First-principles data

Calculations on Pd<sub>2</sub>LaSb<sub>2</sub>(100) (P4/nmm) (9.3 Å thin film) with r²SCAN yield a surface energy γ of 0.79 J m-2.

Calculations on the (001) surface of tetragonal LaC2 (I4/mmm) (6.5 Å film) with LDA (remark: doubtful: it includes the strain energy of another functional's geometry) yield a surface energy γ of 1.05 J m-2.

With LDA, we obtain for the (10-10) surface of wurtzite AlN (P63mc) (21.4 Å film) a surface energy γ of 2.49 J m-2.

Calculations on HT-clinoenstatite magnesium metasilicate(001) (9.8 Å thin film) with r²SCAN yield a surface energy γ of 1.26 J m-2.

With PBE, we obtain for Al<sub>3</sub>Ag<sub>2</sub>Co<sub>2</sub>(010) (Cm) (7.1 Å thin film) a surface energy γ of 1.60 J m-2.

Calculations on PbCd(11-20) (R-3m) (11.8 Å thin film) with PBEsol yield a surface energy γ of 0.43 J m-2.

Calculations on a (001) slab of wulfenite (lead(II) molybdate) (9.2 Å thin film) with PBE yield a surface energy γ of 0.24 J m-2.

Calculations on the (11-20) surface of Al4PAs2Sb (R3m) (10.2 Å film) with PBEsol yield a surface energy γ of 0.70 J m-2.

With PBE, we obtain for Cu<sub>2</sub>Co(001) (I4/mmm) (22.5 Å thin film) a surface energy γ of 1.49 J m-2.

Calculations on the (010) surface of TaNb2CN2 (Imm2) (6.6 Å film) with r²SCAN yield a surface energy γ of 1.71 J m-2.

Calculations on AlAg(001) (I4<sub>1</sub>/amd) (12.5 Å thin film) with EAM (force field) yield a surface energy γ of 1.00 J m-2.

With SevenNet-l3i5 (machine-learned potential), we obtain for rutile-type ruthenium(IV) oxide(100) (11.2 Å thin film) a surface energy γ of 1.41 J m-2.

Calculations on the (100) surface of TiVO4 (P-421m) (4.6 Å film) with SevenNet-0 (machine-learned potential) yield a surface energy γ of 0.55 J m-2.

With LDA, we obtain for Pb<sub>2</sub>Pd(101) (I4/mcm) (6.7 Å thin film) a surface energy γ of 0.83 J m-2.

Calculations on the (111) surface of L12 Fe3Ni (Pm-3m) (8.1 Å film) with MACE-MPA-0 (machine-learned potential) yield a surface energy γ of 2.16 J m-2.

Calculations on LiSbSe<sub>2</sub>(010) (P2<sub>1</sub>/m) (11.5 Å thin film) with PET-OMat-S+D3(BJ) (machine-learned potential) (remark: doubtful) yield a surface energy γ of 0.38 J m-2.

Calculations on ordered GaP<sub>0.5</sub>As<sub>0.5</sub>(110) (C2/m) (7.6 Å thin film) with PBE yield a surface energy γ of 0.75 J m-2.

Calculations on α-cristobalite silicon dioxide(001) (P4<sub>1</sub>2<sub>1</sub>2) (12.4 Å thin film) with LDA (remark: doubtful: it includes the strain energy of another functional's geometry) yield a surface energy γ of 2.14 J m-2. Experiment gives SiO2 (amorphous) a mean surface energy of 0.259 J/m² (296 K, heat of solution).

Calculations on ordered MgSe<sub>0.75</sub>Te<sub>0.25</sub>(010) (Cm) (10.7 Å thin film) with PBEsol yield a surface energy γ of 0.45 J m-2.

Calculations on AlIn<sub>2</sub>NAs<sub>2</sub>(100) (Imm2) (3.8 Å thin film) with PBEsol (remark: doubtful: it includes the strain energy of another functional's geometry) yield a surface energy γ of 0.53 J m-2.

Calculations on the (11-20) surface of ZrTiN2 (R-3m) (6.2 Å film) with LDA (remark: doubtful: it includes the strain energy of another functional's geometry) yield a surface energy γ of 3.17 J m-2.

With PBE, we obtain for SnZrO<sub>4</sub>(001) (I4<sub>1</sub>/amd) (6.9 Å thin film) a surface energy γ of 1.80 J m-2.

With PBE, we obtain for a (001) slab of elemental silver (Ag) (Fm-3m) (8.3 Å thin film) a surface energy γ of 0.80 J m-2. Experimentally, Ag (Fm-3m) has a mean surface energy of 1.14 J/m² (crystal-vapor).

With LDA, we obtain for ordered Ga<sub>0.5</sub>Al<sub>0.5</sub>Sb(010) (Cm) (6.6 Å thin film) (remark: doubtful: it includes the strain energy of another functional's geometry) a surface energy γ of 0.72 J m-2.